r2SCAN predicts that Pt5GaSn (P4/mmm) has a D(EF) of 0.46 per eV per atom.
r2SCAN predicts that CuCr4Se8 (F-43m, no. 216) has a D(EF) of 0.42 per eV per atom.
r2SCAN gives NbNiAu (P-6m2) a D(EF) of 0.74 per eV per atom.
r2SCAN gives Fe3Ni2Rh (Cmmm, no. 65) a D(EF) of 0.85 per eV per atom.
r2SCAN predicts that BaCoPuS3 (Cmcm) has a D(EF) of 0.25 per eV per atom.
r2SCAN predicts that Ti6TaSn (Amm2, no. 38) has a D(EF) of 1.05 per eV per atom.
r2SCAN gives Pd8GaGe2 (C2/m, no. 12) a D(EF) of 0.40 per eV per atom.
r2SCAN predicts that Ba2RhGa7 (P-4m2, no. 115) has a D(EF) of 0.32 per eV per atom.
r2SCAN gives Sr2Pd6SnP (R-3m) a D(EF) of 0.46 per eV per atom.
r2SCAN gives La4CoAu (C2/c) a D(EF) of 0.98 per eV per atom.
r2SCAN gives Ti5PtZn2 (I4/mmm, no. 139) a D(EF) of 0.85 per eV per atom.
r2SCAN gives Li4RhPdTl2 (P-4m2, no. 115) a D(EF) of 0.39 per eV per atom.
r2SCAN gives YFe2Al3 (Cmcm, no. 63) a D(EF) of 0.37 per eV per atom.
r2SCAN gives SrCuAuGe2 (I-4m2, no. 119) a D(EF) of 0.29 per eV per atom.
r2SCAN gives V2Rh2Au (P4/mbm, no. 127) a D(EF) of 0.77 per eV per atom.
r2SCAN gives YbPdAuSi2 (I-4m2, no. 119) a D(EF) of 0.60 per eV per atom.
r2SCAN gives Hf4AuZn3 (Pmm2) a D(EF) of 0.71 per eV per atom.
r2SCAN gives La2Au4Zn3In (P-4m2) a D(EF) of 0.69 per eV per atom.
r2SCAN predicts that MnAgAu4Al2 (R-3m) has a D(EF) of 0.30 per eV per atom.
r2SCAN gives AgAl7 (Fmmm) a D(EF) of 0.36 per eV per atom.
r2SCAN gives Y2Zr3Ge4 (P21/c, no. 14) a D(EF) of 0.61 per eV per atom.
r2SCAN predicts that LaNiSi (I41md, no. 109) has a D(EF) of 0.81 per eV per atom.
r2SCAN predicts that TiV4Al (Cmmm, no. 65) has a D(EF) of 0.75 per eV per atom.
r2SCAN predicts that La2Pt4AgGe3 (P-4m2) has a D(EF) of 0.44 per eV per atom.